DFT results

C13H15ClN4O3 in P1 was studied in r²SCAN+rVV10, where its density of states effective mass for electrons equals 8.2 m_0, its effective density of states at the conduction band edge at 300 K equals 5.9e+20 cm⁻³, its splitting between the lowest and second-lowest conduction bands equals 0.16 eV, its m_h* equals 37 m_0, its m_h* (DOS) equals 12 m_0 and its N_V (300 K) equals 1e+21 cm⁻³.
LiLa2FeO6 in R-3 was studied in r²SCAN+U, where its density of states effective mass for electrons equals 2.4 m_0, its effective density of states at the conduction band edge at 300 K equals 9.5e+19 cm⁻³, its energy offset of the next same-spin conduction band equals 0.22 eV, its m_h* equals 2.5 m_0, its m_h* (DOS) equals 4.1 m_0 and its N_V (300 K) equals 2.1e+20 cm⁻³.
Ba4CePd3O12 in C2/m was studied in r2SCAN, where its density of states effective mass for electrons equals 14 m_0, its effective density of states at the conduction band edge at 300 K equals 1.3e+21 cm⁻³, its splitting between the lowest and second-lowest conduction bands equals 0.00 eV, its m_h* equals 3.8 m_0, its m_h* (DOS) equals 7.8 m_0 and its N_V (300 K) equals 5.4e+20 cm⁻³.
Ni(CH3O2N2)2·2H2O in C2/c was studied in r²SCAN+U+rVV10, where its density of states effective mass for electrons equals 12 m_0, its effective density of states at the conduction band edge at 300 K equals 1e+21 cm⁻³, its energy offset of the next same-spin conduction band equals 0.08 eV, its m_h* (DOS) equals 17 m_0, its N_V (300 K) equals 1.8e+21 cm⁻³ and its ΔE to next VB (same spin) equals 0.27 eV.